DFT results

With rev-vdW-DF2, we obtain for CH3CHOH adsorbed on the Mo(110) surface precovered with 3.6 × 10^14 PF3/cm² (1.12 nm² cell) a smallest bond length between C of the adsorbate and Mo of the surface of 2.27 Å, a smallest bond length between H of the adsorbate and Mo of the surface of 2.08 Å, a smallest bond length between O of the adsorbate and Mo of the surface of 2.21 Å, a longest C–H bond in the adsorbed species of 1.16 Å, a C–C bond length in the adsorbate of 1.50 Å and a length of the C–O bond in the adsorbed state of 1.48 Å.